{"compound": "Al10Nb3Ti3", "space_group": "Cmmm", "system": "hafnium substitutional on niobium (Hf_Nb) (next to 12 Al), 1 out of 6", "method": "HSE06", "density of states within about 0.4 eV of the Fermi level [states/eV per atom]": 0.373}
{"compound": "Ga12FeMn", "space_group": "Amm2", "system": "zinc substitutional on gallium (Zn_Ga) (next to 1 Fe and 10 Ga), 1 out of 24", "method": "LDA", "remark": "doubtful: the cells may differ in a second way, such as a distortion that only some of them made, so their differences needn't come from the stated change", "density of states within about 0.4 eV of the Fermi level [states/eV per atom]": 0.360}
{"compound": "Ni4Ti3", "space_group": "R-3", "system": "platinum substitutional on titanium (Pt_Ti), 1 out of 12", "method": "r2SCAN", "density of states within about 0.4 eV of the Fermi level [states/eV per atom]": 0.752}
{"compound": "Zn2Mg3", "space_group": "C2/m", "system": "cadmium substitutional on zinc (Cd_Zn), 1 out of 12", "method": "r2SCAN+SOC", "density of states within about 0.4 eV of the Fermi level [states/eV per atom]": 0.280}
{"compound": "GaLa2Te", "space_group": "Cmcm", "method": "r2SCAN+SOC", "density of states within about 0.4 eV of the Fermi level [states/eV per atom]": 0.704}
{"compound": "Y3PdAuAgIn3", "space_group": "P3", "system": "neutral In-on-Y antisite, 27-atom cell", "method": "r2SCAN", "density of states within about 0.4 eV of the Fermi level [states/eV per atom]": 0.411}
{"compound": "InPd2SrSi", "space_group": "P4/nmm", "system": "neutral palladium interstitial (Pd_i), supercell of 30 atoms", "method": "r2SCAN", "density of states within about 0.4 eV of the Fermi level [states/eV per atom]": 0.475}
{"compound": "Pd5PtSr4P6", "space_group": "Immm", "system": "neutral palladium vacancy (V_Pd) (site 3 of 3), supercell of 32 atoms", "method": "optB88-vdW", "density of states within about 0.4 eV of the Fermi level [states/eV per atom]": 0.359}
{"compound": "InHg10Ba3", "space_group": "C2/m", "system": "silver substitutional on mercury (Ag_Hg) (10-fold site), 1 out of 20", "method": "HSE06", "density of states within about 0.4 eV of the Fermi level [states/eV per atom]": 0.443}
{"compound": "SnPd5Y", "space_group": "P4/mmm", "system": "scandium substitutional on yttrium (Sc_Y), x_Sc = 12.5%", "method": "PBEsol", "density of states within about 0.4 eV of the Fermi level [states/eV per atom]": 0.224}
{"compound": "Al5Ga", "space_group": "P-6m2", "system": "indium substitutional on gallium (In_Ga), 1 out of 4", "method": "r2SCAN", "density of states within about 0.4 eV of the Fermi level [states/eV per atom]": 0.354}
{"compound": "In2RhY6", "space_group": "P-62m", "method": "HSE12s", "density of states within about 0.4 eV of the Fermi level [states/eV per atom]": 1.091}
{"compound": "Mg4RhCu3", "space_group": "P4/mmm", "system": "neutral Cu vacancy (site 1 of 3), 32-atom cell", "method": "HISS", "density of states within about 0.4 eV of the Fermi level [states/eV per atom]": 0.318}
{"compound": "TiSn3S4Te4", "space_group": "C2", "system": "Bi substituting for Sn (next to 2 S and 4 Te), 1 in 6", "method": "HISS", "density of states within about 0.4 eV of the Fermi level [states/eV per atom]": 0.203}
{"compound": "Sn3Ge7C2", "space_group": "Cm", "system": "silicon substitutional on tin (Si_Sn) (site 1 of 3), 1 out of 9", "method": "r2SCAN", "density of states within about 0.4 eV of the Fermi level [states/eV per atom]": 0.130}
{"compound": "BiInHf4", "space_group": "Cmmm", "method": "PBEsol", "density of states within about 0.4 eV of the Fermi level [states/eV per atom]": 0.697}